{"compound": "Mg3HgTe4", "space_group": "P-43m", "system": "-1.5% strain applied along the [001] axis", "method": "PET-OMat-S (machine-learned potential)", "lowest optical phonon at the zone centre (negative if imaginary) [cm⁻¹]": 29.53}
{"compound": "SnSi2", "space_group": "I-4m2", "system": "at the lattice parameters of GeSi2", "method": "PBEsol", "density of states within about 0.2 eV of the Fermi level [states/eV per atom]": 0.042}
{"compound": "Na4AuHCl2", "space_group": "P2/m", "method": "MACE-MPA-0 (machine-learned potential)", "lowest optical phonon at the zone centre (negative if imaginary) [cm⁻¹]": -27.84}
{"compound": "La4O4TeS", "space_group": "Cmmm", "method": "SevenNet-0 (machine-learned potential)", "formation energy [eV/atom]": -3.08}
{"compound": "ScAuTe2", "space_group": "R-3m", "method": "LDA", "remark": "doubtful: the gap is so narrow that the bands may be crossed or inverted", "computed smallest direct gap [eV]": 0.652}
{"compound": "MgYSc2O", "space_group": "P4/mmm", "method": "HSE06", "remark": "doubtful: it includes the strain energy of another functional's geometry", "formation energy [eV/atom]": -1.24}
{"compound": "In3GaAl2P6", "space_group": "P-4m2", "method": "r2SCAN", "computed smallest direct gap [eV]": 1.865}
{"compound": "Na3SeO4H", "space_group": "P-43m", "method": "SG4", "remark": "doubtful", "hole mass (harmonic mean over directions) [m_e]": 1.732}
{"compound": "L12-ordered Fe3Pt", "system": "(111)-plane biaxial strain: +3%", "method": "r2SCAN", "magnetic moment [μB/atom]": 2.35, "measured": "unstrained Fe3Pt (Cu3Au (L1_2) type, ordered, Pm-3m): saturation moment per atom 2.2 μB (extrapolated to 0 K, magnetization)"}
{"compound": "CdO (cadmium monoxide)", "space_group": "F-43m", "method": "PBEsol", "shear modulus (Hill average) [GPa]": 15.71, "Young's modulus (Hill average) [GPa]": 44.89, "elastic constant C11 [GPa]": 113.9, "elastic constant C12 [GPa]": 100.9, "elastic constant C44 [GPa]": 27.96, "Poisson's ratio (Hill average)": 0.429}
{"compound": "Zn2GeSiBiSb3", "space_group": "P1", "method": "LDA", "formation energy [eV/atom]": 0.14}
{"compound": "ScGaN2", "space_group": "Pmc21", "system": "on the lattice of ScAlN2", "method": "LDA", "remark": "doubtful", "computed smallest direct gap [eV]": 1.595}
{"compound": "ScGaO3", "space_group": "Pcca", "method": "MACE-MPA-0+D3(BJ) (machine-learned potential)", "remark": "without LO-TO splitting", "highest zone-center phonon [cm-1]": 758}
{"compound": "AuCl (aurous chloride)", "space_group": "I4_1/amd", "system": "(001)-plane biaxial strain: +1.5%", "method": "r2SCAN", "remark": "doubtful", "mean distance to the nearest neighbour [Å]": 2.306, "shortest distance from Au to its first shell of neighbours [Å]": 2.306, "longest distance from Au to its first shell of neighbours [Å]": 2.306}
{"compound": "PbSe2 (lead diselenide)", "space_group": "I4/mcm", "system": "+0.75% strain applied along the [100] axis", "method": "optB88-vdW", "energy relative to the unstrained cell [meV/atom]": 0.111, "uniaxial stress, positive in tension [GPa]": 0.160}
{"compound": "HgZn2S3", "space_group": "P6_3mc", "method": "HSE06", "computed band gap [eV]": 1.78}